Simulation summary

Task: estimate the DFT (r2SCAN) result for monoclinic C4N2Nb3Ta3 (Pm, monoclinic) (uniaxially strained by +4.5% along [001]).
Answer: density of states within about 0.4 eV of the Fermi level 0.435 states/eV per atom, energy relative to the unstrained cell 20.44 meV/atom and uniaxial stress, positive in tension 12.31 GPa

Q: What does GFN1-xTB (tight binding) give for orthorhombic S8TaW3 (Pmm2, orthorhombic) (-2% (010) biaxial strain)?
A: The density of states within about 0.4 eV of the Fermi level is 0.358 states/eV per atom, the energy relative to the unstrained cell is 9.978 meV/atom and the mean in-plane stress, positive in tension is -4.953 GPa.

Task: estimate the rSCAN result for TaWCo4 (P-6m2).
Answer: density of states within about 0.4 eV of the Fermi level 1.378 states/eV per atom

Q: What does DFT (r2SCAN) give for cubic tungsten diselenide (Pa-3, cubic)?
A: The density of states within about 0.4 eV of the Fermi level is 1.123 states/eV per atom.

Q: What does DFT (PBE) give for hexagonal Mn2Nb (P6_3/mmc, hexagonal)?
A: The density of states within about 0.4 eV of the Fermi level is 1.469 states/eV per atom, the spin polarisation near the Fermi level is 0.53 % and the largest spin moment on one atom is 0.581 μB.

Q: What does DFT-LDA give for tetragonal Mo4N4Ta3W (P4mm, tetragonal)?
A: The density of states within about 0.4 eV of the Fermi level is 0.304 states/eV per atom.

Q: What does DFT-LDA give for Ti3VO8 (Cm) (+1% biaxial strain in the (001) plane)?
A: The density of states within about 0.4 eV of the Fermi level is 0.241 states/eV per atom, the spin polarisation near the Fermi level is 77.62 % and the largest spin moment on one atom is 0.866 μB.

Task: estimate the DFT (r2SCAN) result for tetragonal CoGa3 (P4_2/mnm, tetragonal) (uniaxially strained by -1% along [001]) (remark: doubtful: the average over energy may be far from the value at the Fermi level itself, and can even change the other way).
Answer: density of states within about 0.4 eV of the Fermi level 0.302 states/eV per atom

Q: What does vdW-DF-cx give for rhombohedral Bi6LiSe8 (R-3, rhombohedral)?
A: The density of states within about 0.4 eV of the Fermi level is 0.417 states/eV per atom.

Q: What does DFT (r2SCAN) give for Lu2Ni12P7 (P-6) (+4.5% biaxial strain in the (0001) plane, other dimensions held)?
A: The density of states within about 0.4 eV of the Fermi level is 0.569 states/eV per atom.

Task: estimate the DFT-LDA result for rutile VO2 (P42/mnm) (spins ferromagnetic).
Answer: density of states within about 0.4 eV of the Fermi level 0.572 states/eV per atom, spin polarisation near the Fermi level 73.42 % and largest spin moment on one atom 1.110 μB

Q: What does DFT (PBE) give for orthorhombic silver indium sulfide (Pmn2_1, orthorhombic) (remark: doubtful: it relaxed to a cell whose proportions differ from the given one's by over 8%)?
A: The density of states within about 0.4 eV of the Fermi level is 0.086 states/eV per atom and the energy relative to the I-42d order is 69.83 meV/atom.

Q: What does PW91 give for Sn3Si4C5Ge2 (Cm)?
A: The density of states within about 0.4 eV of the Fermi level is 0.180 states/eV per atom.

Task: estimate the DFT (PBEsol) result for monoclinic CrO8Ru2Ti (P2/m, monoclinic) (remark: doubtful).
Answer: density of states within about 0.4 eV of the Fermi level 0.676 states/eV per atom

Task: estimate the DFT (PBE) result for orthorhombic S4SnW (Imma, orthorhombic).
Answer: density of states within about 0.4 eV of the Fermi level 0.375 states/eV per atom

Q: What does DFT (PBE) give for Fe7NiB4 (Amm2)?
A: The density of states within about 0.4 eV of the Fermi level is 0.749 states/eV per atom, the spin polarisation near the Fermi level is -18.80 % and the largest spin moment on one atom is 2.057 μB.

Task: estimate the DFT (PBE) result for trigonal AuPdSn2 (P-31m, trigonal) (at 4 gigapascals) (remark: doubtful).
Answer: density of states within about 0.4 eV of the Fermi level 0.365 states/eV per atom

Task: estimate the PBE+D3(BJ) result for trigonal HfMoS8W2 (P3m1, trigonal).
Answer: density of states within about 0.4 eV of the Fermi level 0.104 states/eV per atom

Q: What does AM05 give for ZrV5CN5 (P3m1)?
A: The density of states within about 0.4 eV of the Fermi level is 0.461 states/eV per atom.

Q: What does DFT (PBEsol) give for rhombohedral Ag2Ba3 (R-3, rhombohedral) (uniaxially strained by +1% along [11-20])?
A: The density of states within about 0.4 eV of the Fermi level is 0.909 states/eV per atom, the energy relative to the unstrained cell is 0.181 meV/atom and the uniaxial stress, positive in tension is 0.190 GPa.

Q: What does DFT (PBE) give for HfV3O8 (C2/m)?
A: The density of states within about 0.4 eV of the Fermi level is 0.533 states/eV per atom, the spin polarisation near the Fermi level is 95.13 % and the largest spin moment on one atom is 1.066 μB.

Task: estimate the DFT (PBEsol) result for orthorhombic InMo2Te8Zr2 (Imm2, orthorhombic).
Answer: density of states within about 0.4 eV of the Fermi level 0.373 states/eV per atom and largest spin moment on one atom 0.000 μB

Task: estimate the MS2 result for tetragonal Mo2NaO4 (I4_1/amd, tetragonal) (remark: doubtful: the average over energy may be far from the value at the Fermi level itself, and can even change the other way).
Answer: density of states within about 0.4 eV of the Fermi level 0.436 states/eV per atom

Task: estimate the LAK result for cubic CuFeNi4S8 (F-43m, cubic).
Answer: density of states within about 0.4 eV of the Fermi level 0.521 states/eV per atom

Task: estimate the DFT-LDA result for ZrMo7Si8 (Pmmm) (on the lattice of ZrTi7Si8).
Answer: density of states within about 0.4 eV of the Fermi level 0.758 states/eV per atom

Q: What does DFT (PBE) give for W2Mo5CrN8 (Pm) (-2% uniaxial strain along [010])?
A: The density of states within about 0.4 eV of the Fermi level is 0.427 states/eV per atom.

Q: What does r2SCAN+SOC give for hexagonal Ag3Hf (P6_3/mmc, hexagonal)?
A: The density of states within about 0.4 eV of the Fermi level is 0.852 states/eV per atom.

Q: What does DFT (PBE) give for tetragonal ruthenium (I4/mmm, tetragonal)?
A: The density of states within about 0.4 eV of the Fermi level is 1.996 states/eV per atom.

Task: estimate the WC result for orthorhombic ordered W0.5Mo0.5Si2 (Cmme, orthorhombic) (+1% (010) biaxial strain).
Answer: density of states within about 0.4 eV of the Fermi level 0.118 states/eV per atom

Task: estimate the PBEsol+D3 result for cubic O7TeZn4 (F-43m, cubic) (remark: doubtful).
Answer: density of states within about 0.4 eV of the Fermi level 0.048 states/eV per atom

Task: estimate the PBE+D3(BJ) result for Re3SnS6Se2 (Pm).
Answer: density of states within about 0.4 eV of the Fermi level 0.307 states/eV per atom

Task: estimate the DFT (PBEsol) result for orthorhombic Co2NiRuSi8 (Cmmm, orthorhombic) (at 5 gigapascals).
Answer: density of states within about 0.4 eV of the Fermi level 0.313 states/eV per atom